Computed values

## SnSeS(1 1 0) slab in Imma, film thickness 5.3 Å
r2SCAN results
ionization potential: 5.9 eV

## Ti2SiGe in Pmmm, Zn atom occupying a Si lattice site, substitution level 1/8
PBEsol results
density of states within about 0.4 eV of the Fermi level: 0.632 states/eV per atom

## NiAgIn4(1 0 0) slab in I422, film thickness 6.7 Å
PBEsol results
work function: 4.2 eV

## Li2AgCd, (100) film, about 11 Å thick ({110} on the underlying cubic axes)
PBEsol results
lattice constant a: 4.575 Å
lattice constant b: 6.451 Å
mean distance to the nearest neighbour: 2.738 Å
height between the outermost atoms: 9.203 Å

## rock-salt scandium nitride(0 0 1) slab in Fm-3m, film thickness 9.0 Å
PBE results
ionization potential: 3.2 eV

## KNa2AuO2 in Pnnm, neutral K vacancy defect, supercell of 24 atoms
r2SCAN results
remark: doubtful
net spin moment of the cell: 1 μB

## manganese phosphorus trisulfide in C2/m, vanadium atom occupying a Mn lattice site, substitution level 1/6
LDA results
net spin moment of the cell: 2 μB
largest spin moment on one atom: 3.996 μB

## AlBN2 in Pmc21
PBEsol results
calculated smallest direct gap: 4.514 eV

## WPBr, 2D slab
PW91 results
remark: doubtful
ionization potential: 3.3 eV

## Co3PdGeSi3 in R3
r2SCAN results
formation energy: -0.3 eV/atom

## phenacite-type germanium nitride(0001) slab, film thickness 7.7 Å
PBE+D3 results
remark: doubtful: it includes the strain energy of another functional's geometry
surface energy: 2.1 J/m2

## ZrSnS4 in P2/m, sheet, 3 layers
rVV10 results
cleavage energy: 0.4 J/m2